DFT results

Calculations on a single adatom of Co on Cu(111) with one quarter of its top-layer sites taken by In with r2SCAN+rVV10 (remark: this method missed its lab check on metal adatoms; the added element's arrangement is assumed) yield an adatom adsorption energy, E_ads = E(slab+atom) − E(slab) − E(atom) of -3.417 eV.

With GGA-PBEsol, we obtain for a single Cu adatom on F-terminated Si(111) (one F per surface Si atom) (remark: the same calculation in r2SCAN+rVV10 missed its lab check on metal adatoms; the adatom is metastable, as it's lower once it enters or rearranges the surface; an idealized termination) an adatom adsorption energy, E_ads = E(slab+atom) − E(slab) − E(atom) of -1.318 eV.

Calculations on Cu/Ru(0001) (single adatom, 1.5% biaxial compression) with r2SCAN+rVV10 (remark: this method missed its lab check on metal adatoms) yield an adatom adsorption energy, E_ads = E(slab+atom) − E(slab) − E(atom) of -3.618 eV.

With RPBE, we obtain for a single adatom of Ru on Co(0001) with one quarter of its top-layer sites taken by Bi (remark: the same calculation in r2SCAN+rVV10 missed its lab check on metal adatoms; the adatom is metastable, as it's lower once it enters or rearranges the surface; the added element's arrangement is assumed) an adatom adsorption energy, E_ads = E(slab+atom) − E(slab) − E(atom) of -3.925 eV.

With r2SCAN+rVV10, we obtain for N_1 on W(110) (remark: not checked against measurements) an adatom adsorption energy, E_ads = E(slab+atom) − E(slab) − E(atom) of -6.976 eV.

Calculations on Cu/Ta(110) (single adatom, 3% biaxial tensile strain) with r2SCAN+rVV10 (remark: this method missed its lab check on metal adatoms; the program warned about an electronic state) yield an adatom adsorption energy, E_ads = E(slab+atom) − E(slab) − E(atom) of -4.072 eV.

Calculations on Cu/Mo(110) (single adatom, 1.5% biaxial compression) with r2SCAN+rVV10 (remark: this method missed its lab check on metal adatoms) yield an adatom adsorption energy, E_ads = E(slab+atom) − E(slab) − E(atom) of -3.750 eV.

With RPBE, we obtain for a single W adatom on Ir(100) (remark: the same calculation in r2SCAN+rVV10 missed its lab check on metal adatoms) an adatom adsorption energy, E_ads = E(slab+atom) − E(slab) − E(atom) of -7.244 eV.